Relaxed structures from a DFT study of SiH3Cl adsorbed on Si-terminated CoSi2(111) precovered with 3.4 (EtCp) per nm²

They can include metastable forms and reference structures, such as a clean host or a free molecule. Learned potentials proposed many of the starting structures, and made any amorphous part.

A slab (C35ClCo48H48Si97), relaxed in rev-vdW-DF2 with the first 72 atoms held:
229
Lattice="13.1029 0 0 -6.5515 11.3475 0 0 0 30" pbc="T T F"
Si 4.368 0 6
Si 10.919 0 6
Si 1.092 1.891 6
Si 7.643 1.891 6
Si -2.184 3.783 6
Si 4.368 3.783 6
Si 1.092 5.674 6
Si 7.643 5.674 6
Si -2.184 7.565 6
Si 4.368 7.565 6
Si -5.46 9.456 6
Si 1.092 9.456 6
Co 2.184 0 6.772
Co 8.735 0 6.772
Co -1.092 1.891 6.772
Co 5.46 1.891 6.772
Co 2.184 3.783 6.772
Co 8.735 3.783 6.772
Co -1.092 5.674 6.772
Co 5.459 5.674 6.772
Co -4.368 7.565 6.772
Co 2.184 7.565 6.772
Co -1.092 9.456 6.772
Co 5.459 9.456 6.772
Si 0 0 7.544
Si 6.551 0 7.544
Si 3.276 1.891 7.544
Si 9.827 1.891 7.544
Si 0 3.783 7.544
Si 6.551 3.783 7.544
Si -3.276 5.674 7.544
Si 3.276 5.674 7.544
Si 0 7.565 7.544
Si 6.551 7.565 7.544
Si -3.276 9.456 7.544
Si 3.276 9.456 7.544
Si 2.184 0 9.088
Si 8.735 0 9.088
Si -1.092 1.891 9.088
Si 5.46 1.891 9.088
Si 2.184 3.783 9.088
Si 8.735 3.783 9.088
Si -1.092 5.674 9.088
Si 5.459 5.674 9.088
Si -4.368 7.565 9.088
Si 2.184 7.565 9.088
Si -1.092 9.456 9.088
Si 5.459 9.456 9.088
Co 0 0 9.861
Co 6.551 0 9.861
Co 3.276 1.891 9.861
Co 9.827 1.891 9.861
Co 0 3.783 9.861
Co 6.551 3.783 9.861
Co -3.276 5.674 9.861
Co 3.276 5.674 9.861
Co 0 7.565 9.861
Co 6.551 7.565 9.861
Co -3.276 9.456 9.861
Co 3.276 9.456 9.861
Si 4.368 0 10.633
Si 10.919 0 10.633
Si 1.092 1.891 10.633
Si 7.643 1.891 10.633
Si -2.184 3.783 10.633
Si 4.368 3.783 10.633
Si 1.092 5.674 10.633
Si 7.643 5.674 10.633
Si -2.184 7.565 10.633
Si 4.368 7.565 10.633
Si -5.46 9.456 10.633
Si 1.092 9.456 10.633
Si 6.542 0.005 12.179
Si 13.073 0.005 12.186
Si 3.284 1.919 12.177
Si 9.825 1.883 12.167
Si 0.006 3.794 12.169
Si 6.556 3.761 12.185
Si 3.28 5.671 12.178
Si 9.81 5.676 12.181
Si 0.022 7.585 12.172
Si 6.545 7.568 12.17
Si 3.293 9.431 12.186
Si -3.283 9.478 12.161
Co 4.361 0.019 12.945
Co 1.096 1.896 12.928
Co 10.913 3.776 12.923
Co -2.177 7.582 12.92
Co 7.629 9.464 12.934
Co 7.656 1.859 12.966
Co 4.388 3.807 12.978
Co 1.104 5.684 12.954
Co 7.61 5.67 12.97
Co 4.385 7.537 12.971
Co 1.121 9.491 12.955
Co 4.33 11.34 12.979
Si -4.364 7.577 13.62
Si 2.177 0.013 13.69
Si -1.087 1.897 13.661
Si 5.459 1.902 13.702
Si 2.181 3.792 13.693
Si 8.739 3.774 13.66
Si -1.087 5.679 13.659
Si 2.185 7.564 13.701
Si 5.458 9.449 13.697
Si -1.09 9.472 13.65
Si 8.736 0.005 13.817
Si 5.448 5.676 13.817
Si -2.152 3.775 15.222
Si -2.13 7.588 15.225
Si -5.44 9.479 15.235
Si 4.291 0.018 15.262
Si 10.858 0.029 15.299
Si 1.126 1.889 15.256
Si 7.683 1.855 15.28
Si 4.356 3.842 15.319
Si 1.049 5.679 15.318
Si 7.572 5.696 15.276
Si 4.364 7.52 15.293
Si 1.123 9.503 15.268
Co -1.062 1.903 15.935
Co 8.726 3.788 15.931
Co -1.135 5.674 15.947
Co -4.332 7.567 15.87
Co -1.055 9.461 15.918
Co 5.46 1.921 15.977
Co 2.172 3.765 15.963
Co 2.158 7.596 15.973
Co 5.445 9.454 15.98
Co -4.417 11.345 16.048
Co 8.725 0.038 16.344
Co 5.441 5.719 16.285
Si 9.806 5.671 16.495
Si 6.41 0.008 16.586
Si 13.053 0.001 16.565
Si 6.579 3.754 16.631
Si 3.287 9.407 16.628
Si 6.659 7.671 16.724
Si -3.219 9.415 16.688
Si 3.303 1.936 16.781
Si 9.911 2.023 16.774
Si 0.026 3.784 16.835
Si 3.103 5.675 16.845
Si -0.007 7.59 16.836
C -1.707 5.679 17.93
C -4.524 11.256 18.11
C 5.587 6.409 18.206
C 8.607 0.789 18.301
C 6.005 4.997 18.37
H -2.718 5.619 18.433
H 7.592 1.151 18.486
C -0.919 4.486 18.506
H 4.605 6.764 18.512
C -1.033 6.935 18.487
C -3.679 10.029 18.495
C 2.458 10.758 18.506
C 2.823 1.14 18.552
H 1.557 5.609 18.559
H -1.723 7.784 18.625
H -5.505 11.216 18.617
C 9.758 1.661 18.724
H -1.563 3.621 18.726
H 5.242 4.293 18.718
C 6.718 7.269 18.686
H 1.712 9.984 18.717
C 2.631 5.75 18.776
H -4.247 9.232 18.998
H 2.215 1.895 19.079
C 7.283 5.058 19.097
H -0.409 1.564 19.154
H 5.467 2.098 19.231
H 2.579 7.982 19.206
H 6.47 8.199 19.213
C 3.758 10.799 19.183
C 3.974 0.601 19.327
C 10.743 0.742 19.323
H 9.528 2.588 19.266
C 7.678 6.351 19.307
C -2.553 10.592 19.274
H 3.078 3.626 19.43
H 7.811 4.17 19.448
H -3.488 7.24 19.539
H 4.306 9.909 19.492
C 2.847 6.989 19.565
C 3.116 4.682 19.68
C -0.314 5.083 19.726
H -1.777 9.97 19.727
C -0.423 6.44 19.751
C 12.016 1.206 19.957
C 4.958 1.494 20.011
C 8.815 6.809 20.167
H 6.395 10.591 20.233
H 6.582 0.059 20.272
H 0.149 4.482 20.512
H 9.832 4.898 20.514
H 11.8 2.097 20.574
H 4.41 2.226 20.632
H 0.668 8.088 20.575
C 12.723 0.154 20.811
C 3.573 5.238 20.839
C 3.406 6.683 20.776
H 8.454 7.657 20.78
C 5.995 0.775 20.867
C -0.117 7.373 20.882
H -1.021 7.996 21.046
C 9.389 5.729 21.084
H 0.574 0.542 21.2
H 6.697 1.498 21.309
H 5.885 7.939 21.322
H 3.483 8.657 21.57
H 5.516 0.214 21.686
H 4.005 4.697 21.683
H 8.605 5.312 21.734
H -2.919 6.142 21.721
H 2.039 10.707 21.683
H 5.55 11.203 21.669
C 3.791 7.64 21.864
H 1.179 6.083 22.063
C 0.273 6.692 22.19
C 5.29 7.629 22.193
Cl 9.388 2.042 22.506
H -0.532 6.03 22.544
H 5.628 6.621 22.479
H 3.226 7.394 22.783
Si 9.043 0.038 22.922
H 0.468 7.437 22.976
H 5.517 8.313 23.025
H 3.766 10.796 23.412
H 1.448 11.313 23.98

A slab (C35ClCo48H48Si97), relaxed in rev-vdW-DF2 with the first 72 atoms held:
229
Lattice="13.1029 0 0 -6.5515 11.3475 0 0 0 30" pbc="T T F"
Si 4.368 0 6
Si 10.919 0 6
Si 1.092 1.891 6
Si 7.643 1.891 6
Si -2.184 3.783 6
Si 4.368 3.783 6
Si 1.092 5.674 6
Si 7.643 5.674 6
Si -2.184 7.565 6
Si 4.368 7.565 6
Si -5.46 9.456 6
Si 1.092 9.456 6
Co 2.184 0 6.772
Co 8.735 0 6.772
Co -1.092 1.891 6.772
Co 5.46 1.891 6.772
Co 2.184 3.783 6.772
Co 8.735 3.783 6.772
Co -1.092 5.674 6.772
Co 5.459 5.674 6.772
Co -4.368 7.565 6.772
Co 2.184 7.565 6.772
Co -1.092 9.456 6.772
Co 5.459 9.456 6.772
Si 0 0 7.544
Si 6.551 0 7.544
Si 3.276 1.891 7.544
Si 9.827 1.891 7.544
Si 0 3.783 7.544
Si 6.551 3.783 7.544
Si -3.276 5.674 7.544
Si 3.276 5.674 7.544
Si 0 7.565 7.544
Si 6.551 7.565 7.544
Si -3.276 9.456 7.544
Si 3.276 9.456 7.544
Si 2.184 0 9.088
Si 8.735 0 9.088
Si -1.092 1.891 9.088
Si 5.46 1.891 9.088
Si 2.184 3.783 9.088
Si 8.735 3.783 9.088
Si -1.092 5.674 9.088
Si 5.459 5.674 9.088
Si -4.368 7.565 9.088
Si 2.184 7.565 9.088
Si -1.092 9.456 9.088
Si 5.459 9.456 9.088
Co 0 0 9.861
Co 6.551 0 9.861
Co 3.276 1.891 9.861
Co 9.827 1.891 9.861
Co 0 3.783 9.861
Co 6.551 3.783 9.861
Co -3.276 5.674 9.861
Co 3.276 5.674 9.861
Co 0 7.565 9.861
Co 6.551 7.565 9.861
Co -3.276 9.456 9.861
Co 3.276 9.456 9.861
Si 4.368 0 10.633
Si 10.919 0 10.633
Si 1.092 1.891 10.633
Si 7.643 1.891 10.633
Si -2.184 3.783 10.633
Si 4.368 3.783 10.633
Si 1.092 5.674 10.633
Si 7.643 5.674 10.633
Si -2.184 7.565 10.633
Si 4.368 7.565 10.633
Si -5.46 9.456 10.633
Si 1.092 9.456 10.633
Si 6.555 0.018 12.164
Si 3.28 1.894 12.161
Si 9.846 1.898 12.191
Si 0.011 3.804 12.164
Si 6.56 3.76 12.17
Si -3.274 5.671 12.172
Si 3.273 5.694 12.188
Si 0.015 7.596 12.178
Si 6.547 7.56 12.169
Si -3.292 9.434 12.19
Si 3.278 9.466 12.166
Si 6.533 11.337 12.182
Co 1.091 1.9 12.916
Co 4.369 3.785 12.934
Co 7.637 5.663 12.927
Co -2.162 7.539 12.948
Co 1.109 9.5 12.948
Co -2.188 11.34 12.921
Co 7.671 1.879 12.991
Co -2.156 3.816 12.97
Co 1.077 5.7 12.952
Co 4.38 7.596 12.96
Co 7.614 9.448 12.986
Co 4.353 11.328 12.998
Si 2.178 0.003 13.641
Si -1.085 1.895 13.639
Si 5.455 1.888 13.634
Si 2.184 3.793 13.651
Si 8.747 3.782 13.673
Si 5.459 5.668 13.654
Si 8.739 7.547 13.654
Si 2.189 7.587 13.667
Si -1.094 9.461 13.652
Si 8.735 0.014 13.783
Si -1.071 5.681 13.788
Si 5.451 9.451 13.793
Si 4.309 0.013 15.24
Si 1.129 1.883 15.213
Si 7.627 5.612 15.232
Si 1.058 9.528 15.232
Si 7.624 1.878 15.331
Si 4.359 3.748 15.301
Si -2.104 3.829 15.278
Si 1.074 5.665 15.26
Si -2.167 7.511 15.251
Si 4.403 7.546 15.267
Si 7.581 9.39 15.307
Si 4.339 11.285 15.298
Co 12.019 1.827 15.901
Co 5.441 1.865 15.878
Co 2.16 3.78 15.916
Co 5.455 5.647 15.922
Co 8.755 7.515 15.925
Co 2.184 7.582 15.94
Co -1.142 9.444 15.935
Co -4.411 11.307 15.925
Co 8.779 3.774 15.958
Co 8.689 0.014 16.272
Co -1.032 5.688 16.3
Co 5.409 9.423 16.297
Si 9.892 1.951 16.52
Si 0.021 0.017 16.593
Si 3.263 5.671 16.579
Si 9.793 5.666 16.613
Si 0.055 7.693 16.557
Si -3.303 9.434 16.575
Si 3.183 9.415 16.607
Si 3.201 1.871 16.735
Si 0.024 3.633 16.697
Si 6.616 7.434 16.698
Si -0.167 11.339 16.745
Si 6.579 3.794 16.767
C 8.21 0.355 18.233
C -0.179 5.322 18.271
H 0.744 5.909 18.311
C 5.331 8.798 18.285
C 2.534 10.515 18.379
C 5.941 10.113 18.466
H 8.563 1.331 18.573
H 4.52 2.255 18.575
C -0.171 3.87 18.641
C -1.484 5.828 18.576
C 6.394 7.794 18.623
H 4.321 8.573 18.642
C 3.459 1.957 18.686
H -1.711 6.886 18.7
H 3.546 10.724 18.738
C 0.286 11.294 18.687
H 6.189 2.59 18.803
C 6.548 3.638 18.756
H 5.339 10.978 18.756
H 10.954 1.651 18.967
H 0.731 3.429 19.078
H 6.111 6.85 19.101
H -3.511 8.101 19.102
C 1.725 9.517 19.103
C 7.253 9.901 19.068
H 6.228 0.667 19.247
H 8.72 3.167 19.185
C -2.209 4.774 19.247
C 7.511 8.561 19.183
H -2.747 11.106 19.177
C -1.462 3.622 19.285
H 2.711 4.024 19.259
H 4.632 4.766 19.258
H -1.408 8.941 19.315
C 0.45 9.963 19.296
H 2.109 8.546 19.417
H -5.181 10.71 19.354
C 3.431 0.724 19.516
C 7.827 3.694 19.501
C 5.656 4.54 19.538
C 2.823 2.983 19.557
H 9.886 4.893 19.63
C 11.201 2.302 19.835
H 8.582 6.822 19.768
C -4.374 7.914 19.767
C -0.637 9.263 20.044
H 0.071 1.419 20.193
H 0.328 7.31 20.257
H 10.262 2.44 20.393
H 4.187 6.867 20.538
C 7.682 4.494 20.591
C 6.328 5.033 20.617
C 2.896 1.027 20.73
C -0.886 1.571 20.714
H -1.143 10.002 20.692
C 2.533 2.44 20.775
C -0.152 8.079 20.88
H 11.834 0.58 21.007
H 8.624 0.698 21.01
H 1.738 5.109 21.116
C -4.043 8.409 21.18
H -3.765 9.472 21.172
H 8.444 4.715 21.342
H 0.245 4.193 21.357
H -0.987 7.596 21.406
C 4.381 6.399 21.517
H 2.76 0.34 21.568
H -0.682 2.135 21.635
H 3.731 5.519 21.599
H 6.484 6.897 21.633
H -3.203 7.841 21.605
H 0.581 8.407 21.633
C 5.844 5.995 21.659
C 1.229 4.41 21.795
H 8.198 8.296 21.854
C 2.046 3.134 22.016
Cl 6.038 1.5 22.076
Si 8.045 1.066 22.327
H 4.087 7.116 22.296
H 1.46 2.42 22.621
H 2.933 3.37 22.637
H 1.066 4.937 22.747
H 6.013 5.551 22.657
H 8.733 2.26 22.887
H 1.6 11.268 23.273

A slab (C35ClCo48H48Si97), relaxed in rev-vdW-DF2 with the first 72 atoms held:
229
Lattice="13.1029 0 0 -6.5515 11.3475 0 0 0 30" pbc="T T F"
Si 4.368 0 6
Si 10.919 0 6
Si 1.092 1.891 6
Si 7.643 1.891 6
Si -2.184 3.783 6
Si 4.368 3.783 6
Si 1.092 5.674 6
Si 7.643 5.674 6
Si -2.184 7.565 6
Si 4.368 7.565 6
Si -5.46 9.456 6
Si 1.092 9.456 6
Co 2.184 0 6.772
Co 8.735 0 6.772
Co -1.092 1.891 6.772
Co 5.46 1.891 6.772
Co 2.184 3.783 6.772
Co 8.735 3.783 6.772
Co -1.092 5.674 6.772
Co 5.459 5.674 6.772
Co -4.368 7.565 6.772
Co 2.184 7.565 6.772
Co -1.092 9.456 6.772
Co 5.459 9.456 6.772
Si 0 0 7.544
Si 6.551 0 7.544
Si 3.276 1.891 7.544
Si 9.827 1.891 7.544
Si 0 3.783 7.544
Si 6.551 3.783 7.544
Si -3.276 5.674 7.544
Si 3.276 5.674 7.544
Si 0 7.565 7.544
Si 6.551 7.565 7.544
Si -3.276 9.456 7.544
Si 3.276 9.456 7.544
Si 2.184 0 9.088
Si 8.735 0 9.088
Si -1.092 1.891 9.088
Si 5.46 1.891 9.088
Si 2.184 3.783 9.088
Si 8.735 3.783 9.088
Si -1.092 5.674 9.088
Si 5.459 5.674 9.088
Si -4.368 7.565 9.088
Si 2.184 7.565 9.088
Si -1.092 9.456 9.088
Si 5.459 9.456 9.088
Co 0 0 9.861
Co 6.551 0 9.861
Co 3.276 1.891 9.861
Co 9.827 1.891 9.861
Co 0 3.783 9.861
Co 6.551 3.783 9.861
Co -3.276 5.674 9.861
Co 3.276 5.674 9.861
Co 0 7.565 9.861
Co 6.551 7.565 9.861
Co -3.276 9.456 9.861
Co 3.276 9.456 9.861
Si 4.368 0 10.633
Si 10.919 0 10.633
Si 1.092 1.891 10.633
Si 7.643 1.891 10.633
Si -2.184 3.783 10.633
Si 4.368 3.783 10.633
Si 1.092 5.674 10.633
Si 7.643 5.674 10.633
Si -2.184 7.565 10.633
Si 4.368 7.565 10.633
Si -5.46 9.456 10.633
Si 1.092 9.456 10.633
Si 6.535 0.005 12.18
Si 13.072 0.005 12.186
Si 3.278 1.919 12.177
Si 9.822 1.881 12.167
Si 0.003 3.791 12.171
Si 6.55 3.764 12.184
Si 3.276 5.671 12.178
Si 9.805 5.676 12.18
Si 0.019 7.582 12.171
Si 6.542 7.571 12.171
Si 3.291 9.431 12.186
Si -3.289 9.478 12.161
Co 4.35 0.019 12.95
Co 1.092 1.894 12.931
Co 10.909 3.775 12.922
Co -2.181 7.581 12.918
Co 7.626 9.466 12.94
Co 7.65 1.861 12.962
Co 4.381 3.806 12.977
Co 1.101 5.682 12.955
Co 7.604 5.671 12.971
Co 4.382 7.538 12.969
Co 1.117 9.49 12.951
Co 4.328 11.339 12.975
Si -4.367 7.578 13.62
Si -1.094 9.471 13.639
Si 2.169 0.013 13.705
Si -1.093 1.895 13.666
Si 5.454 1.902 13.697
Si 2.176 3.79 13.701
Si 8.734 3.775 13.653
Si -1.091 5.678 13.656
Si 2.182 7.562 13.701
Si 5.452 9.449 13.702
Si 8.732 0.006 13.81
Si 5.439 5.676 13.816
Si -2.162 3.775 15.221
Si -2.139 7.586 15.22
Si -5.452 9.487 15.245
Si 4.273 0.02 15.267
Si 10.857 0.026 15.294
Si 1.114 1.881 15.263
Si 7.676 1.86 15.271
Si 4.342 3.84 15.318
Si 1.044 5.671 15.32
Si 7.558 5.704 15.278
Si 4.354 7.521 15.291
Si 1.122 9.498 15.262
Co -1.075 1.905 15.941
Co 8.712 3.796 15.921
Co -1.141 5.673 15.943
Co -4.341 7.573 15.869
Co -1.058 9.46 15.901
Co 5.45 1.92 15.97
Co 2.162 3.753 15.974
Co 2.15 7.592 15.973
Co 5.437 9.451 15.986
Co 2.119 -0.001 16.081
Co 8.718 0.039 16.324
Co 5.423 5.719 16.282
Si 9.798 5.676 16.487
Si 6.409 0.006 16.554
Si 13.03 0.004 16.591
Si 6.564 3.757 16.62
Si 3.279 9.407 16.631
Si 6.65 7.668 16.727
Si -3.216 9.416 16.677
Si 3.301 1.933 16.807
Si 9.895 2.028 16.764
Si 0.014 3.782 16.843
Si -0.017 7.59 16.832
Si 3.088 5.669 16.852
C -1.724 5.685 17.923
C 5.569 6.408 18.206
C -4.463 11.239 18.151
C 8.553 0.796 18.268
H 7.531 1.147 18.433
C 5.971 4.99 18.361
H -2.737 5.627 18.424
C -0.939 4.494 18.502
H 4.591 6.773 18.515
C -1.054 6.942 18.48
C -3.597 10.012 18.496
C 2.419 10.776 18.501
C 2.888 1.123 18.592
H 1.54 5.598 18.567
H -1.746 7.79 18.614
C 9.679 1.69 18.709
H -1.585 3.63 18.719
H 5.201 4.291 18.702
C 6.711 7.252 18.688
H 1.681 9.99 18.695
H -5.438 11.187 18.669
C 2.615 5.751 18.78
H -4.146 9.21 19.013
H 2.291 1.865 19.149
C 7.249 5.033 19.091
H 5.551 2.079 19.19
H 9.424 2.624 19.226
H 2.537 7.985 19.194
H 6.476 8.183 19.218
C -2.448 10.573 19.248
C 3.698 10.842 19.209
C 4.067 0.584 19.327
C 10.657 0.794 19.348
H -0.491 1.626 19.251
C 7.659 6.32 19.305
H 7.763 4.138 19.443
H 3.075 3.634 19.459
H 4.25 9.964 19.546
C 2.815 6.999 19.562
H -3.511 7.214 19.568
H -1.642 9.954 19.65
C 3.104 4.694 19.697
C -0.338 5.092 19.724
C -0.449 6.449 19.748
C 11.891 1.292 20.027
C 5.067 1.478 19.988
H 6.68 0.021 20.246
C 8.791 6.761 20.18
H 6.326 10.728 20.401
H 0.122 4.492 20.512
H 9.822 4.851 20.493
H 4.529 2.215 20.614
H 11.636 2.204 20.598
H 0.632 8.099 20.582
C 6.129 0.773 20.83
C 3.364 6.708 20.781
H 8.417 7.588 20.811
C 3.544 5.263 20.855
C -0.154 7.382 20.881
C 12.555 0.278 20.952
H -1.06 8.001 21.038
C 9.368 5.667 21.077
H -4.597 9.917 21.126
H 6.865 1.497 21.214
H 5.772 8.141 21.266
H 0.341 0.716 21.428
H 3.342 8.672 21.619
H 5.681 0.26 21.694
H 3.968 4.734 21.711
H 8.584 5.233 21.716
H -2.947 6.074 21.727
H 5.316 11.299 21.747
C 3.727 7.669 21.872
H 1.133 6.095 22.077
C 5.237 7.747 22.143
H 3.005 0.509 22.226
C 0.225 6.703 22.194
H -2.478 9.645 22.331
Si -3.766 10.386 22.258
H 5.654 6.752 22.363
H -0.583 6.04 22.541
H 3.217 7.367 22.804
H 0.412 7.449 22.98
H 5.456 8.405 22.996
Cl -4.831 9.947 23.991

A slab (C35ClCo48H48Si97), relaxed in rev-vdW-DF2 with the first 72 atoms held:
229
Lattice="13.1029 0 0 -6.5515 11.3475 0 0 0 30" pbc="T T F"
Si 4.368 0 6
Si 10.919 0 6
Si 1.092 1.891 6
Si 7.643 1.891 6
Si -2.184 3.783 6
Si 4.368 3.783 6
Si 1.092 5.674 6
Si 7.643 5.674 6
Si -2.184 7.565 6
Si 4.368 7.565 6
Si -5.46 9.456 6
Si 1.092 9.456 6
Co 2.184 0 6.772
Co 8.735 0 6.772
Co -1.092 1.891 6.772
Co 5.46 1.891 6.772
Co 2.184 3.783 6.772
Co 8.735 3.783 6.772
Co -1.092 5.674 6.772
Co 5.459 5.674 6.772
Co -4.368 7.565 6.772
Co 2.184 7.565 6.772
Co -1.092 9.456 6.772
Co 5.459 9.456 6.772
Si 0 0 7.544
Si 6.551 0 7.544
Si 3.276 1.891 7.544
Si 9.827 1.891 7.544
Si 0 3.783 7.544
Si 6.551 3.783 7.544
Si -3.276 5.674 7.544
Si 3.276 5.674 7.544
Si 0 7.565 7.544
Si 6.551 7.565 7.544
Si -3.276 9.456 7.544
Si 3.276 9.456 7.544
Si 2.184 0 9.088
Si 8.735 0 9.088
Si -1.092 1.891 9.088
Si 5.46 1.891 9.088
Si 2.184 3.783 9.088
Si 8.735 3.783 9.088
Si -1.092 5.674 9.088
Si 5.459 5.674 9.088
Si -4.368 7.565 9.088
Si 2.184 7.565 9.088
Si -1.092 9.456 9.088
Si 5.459 9.456 9.088
Co 0 0 9.861
Co 6.551 0 9.861
Co 3.276 1.891 9.861
Co 9.827 1.891 9.861
Co 0 3.783 9.861
Co 6.551 3.783 9.861
Co -3.276 5.674 9.861
Co 3.276 5.674 9.861
Co 0 7.565 9.861
Co 6.551 7.565 9.861
Co -3.276 9.456 9.861
Co 3.276 9.456 9.861
Si 4.368 0 10.633
Si 10.919 0 10.633
Si 1.092 1.891 10.633
Si 7.643 1.891 10.633
Si -2.184 3.783 10.633
Si 4.368 3.783 10.633
Si 1.092 5.674 10.633
Si 7.643 5.674 10.633
Si -2.184 7.565 10.633
Si 4.368 7.565 10.633
Si -5.46 9.456 10.633
Si 1.092 9.456 10.633
Si 6.54 0.004 12.18
Si 13.077 0.004 12.186
Si 3.282 1.918 12.177
Si 9.826 1.881 12.166
Si 0.008 3.791 12.171
Si 6.555 3.763 12.184
Si 3.28 5.67 12.178
Si 9.81 5.676 12.18
Si 0.023 7.581 12.171
Si 6.547 7.571 12.171
Si 3.295 9.43 12.186
Si -3.285 9.477 12.161
Co 1.097 1.894 12.932
Co 10.914 3.775 12.922
Co -2.177 7.581 12.918
Co 7.631 9.466 12.941
Co 4.355 0.018 12.95
Co 7.655 1.861 12.962
Co 4.386 3.806 12.977
Co 1.105 5.681 12.955
Co 7.61 5.671 12.97
Co 4.386 7.537 12.969
Co 1.122 9.489 12.952
Co 4.333 11.338 12.974
Si -4.362 7.577 13.621
Si -1.089 9.47 13.64
Si 2.175 0.013 13.708
Si -1.087 1.895 13.664
Si 5.459 1.901 13.696
Si 2.182 3.789 13.703
Si 8.739 3.775 13.654
Si -1.086 5.678 13.656
Si 2.187 7.561 13.701
Si 5.457 9.448 13.702
Si 8.739 0.005 13.81
Si 5.446 5.676 13.816
Si -2.151 3.775 15.22
Si -2.129 7.585 15.221
Si -5.441 9.488 15.247
Si 4.285 0.018 15.268
Si 10.869 0.025 15.292
Si 1.126 1.88 15.265
Si 7.687 1.859 15.271
Si 4.353 3.839 15.318
Si 1.055 5.67 15.321
Si 7.57 5.703 15.276
Si 4.364 7.52 15.291
Si 1.133 9.497 15.262
Co -1.064 1.905 15.939
Co 8.724 3.795 15.922
Co -1.13 5.672 15.943
Co -4.33 7.573 15.871
Co -1.047 9.458 15.902
Co 5.463 1.919 15.969
Co 2.174 3.752 15.976
Co 2.161 7.591 15.974
Co 5.448 9.449 15.987
Co 2.132 -0.001 16.086
Co 8.732 0.039 16.322
Co 5.435 5.719 16.28
Si 9.809 5.676 16.488
Si 6.421 0.005 16.555
Si 13.04 0.004 16.589
Si 6.576 3.757 16.619
Si 3.289 9.406 16.63
Si 6.66 7.665 16.727
Si -3.205 9.415 16.683
Si 3.316 1.933 16.809
Si 9.907 2.028 16.763
Si 0.027 3.782 16.841
Si -0.005 7.588 16.834
Si 3.1 5.669 16.857
C -1.71 5.683 17.923
C 5.588 6.401 18.205
C -4.435 11.246 18.156
C 8.578 0.791 18.267
H 7.556 1.139 18.439
C 5.992 4.982 18.359
H -2.723 5.624 18.424
C -0.925 4.491 18.501
H 4.61 6.764 18.517
C -1.039 6.939 18.482
C -3.574 10.015 18.503
C 2.446 10.769 18.494
C 2.919 1.128 18.597
H 1.561 5.593 18.58
H -1.731 7.786 18.619
C 9.703 1.685 18.709
H -1.571 3.627 18.718
H 5.221 4.285 18.703
C 6.729 7.245 18.689
H 1.707 9.986 18.695
H -5.411 11.197 18.672
C 2.635 5.755 18.788
H -4.125 9.219 19.026
C 7.268 5.027 19.091
H -0.464 1.623 19.244
H 2.327 1.869 19.16
H 5.593 2.07 19.174
H 9.449 2.617 19.231
H 2.541 7.991 19.186
H 6.494 8.175 19.22
C -2.42 10.574 19.25
C 3.728 10.836 19.199
C 4.101 0.585 19.326
C 10.684 0.788 19.342
C 7.678 6.314 19.306
H 7.784 4.132 19.441
H 3.112 3.646 19.481
H 4.283 9.958 19.532
C 2.83 7.01 19.56
H -3.494 7.213 19.569
H -1.615 9.953 19.65
C 3.136 4.708 19.71
C -0.322 5.087 19.723
C -0.432 6.444 19.749
C 11.92 1.285 20.02
C 5.109 1.478 19.979
H 6.709 0.008 20.245
C 8.81 6.755 20.18
H 6.358 10.719 20.383
H 0.14 4.486 20.51
H 9.846 4.848 20.488
H 4.577 2.223 20.601
H 11.665 2.194 20.596
H 0.645 8.097 20.584
C 6.169 0.773 20.823
C 3.388 6.732 20.778
H 8.434 7.58 20.814
C 12.588 0.267 20.938
C 3.579 5.29 20.861
C -0.137 7.374 20.884
H -1.046 7.989 21.046
C 9.391 5.661 21.075
H 6.913 1.494 21.195
H -4.553 9.889 21.184
H 5.793 8.171 21.251
H 0.376 0.703 21.412
H 3.362 8.705 21.599
H 5.721 0.275 21.695
H 4.011 4.77 21.719
H 8.607 5.223 21.712
H -2.926 6.069 21.725
H 5.352 11.284 21.735
C 3.749 7.705 21.861
H 1.161 6.09 22.071
C 5.259 7.787 22.132
H 3.021 0.546 22.186
C 0.251 6.694 22.193
H -2.401 9.713 22.344
Si -3.708 10.42 22.278
H 5.676 6.795 22.363
H -0.553 6.027 22.542
H 3.24 7.409 22.796
H 0.437 7.438 22.98
H 5.477 8.455 22.979
Cl -4.717 10.02 24.054
